DFT results

Q: What does DFT-r2SCAN give for solute Ga atoms in Al3Sc (space group Pm-3m) (element-rich limits at μ_i = μ_i(pure element) or where a vacancy formation energy reaches zero, other compounds neglected) (remark: this method missed its lab check)?
A: The equilibrium activation energy Q for diffusion via Al vacancies in the Al-rich limit, measured from its lowest-energy site is 2.55 eV and the activation energy for Al-vacancy-mediated diffusion at equilibrium under Sc-rich conditions, referenced to the most stable site is 1.89 eV.